Task: estimate the r²SCAN+rVV10 result for wurtzite GaN co-doped with Mg (8.33% of cation sites) and Ta (4.17% of cation sites) (stress-free, one quasi-random Ga42Mg4Ta2N48 cell, single domain) (remark: this method missed its lab check).
Answer: piezoelectric modulus d33 3.6 pm/V, piezoelectric modulus d31 -1.7 pm/V, piezoelectric modulus d15 -3.3 pm/V and effective piezoelectric coefficient d33,f of a clamped film along c 2.63 pm/V

Q: What does PBEsol give for a single Au adatom on 1L-WS₂ (unreacted with the surface) (remark: the same calculation in r2SCAN+rVV10 missed its lab check)?
A: The binding energy relative to the free atom (positive = bound) is 0.91 eV.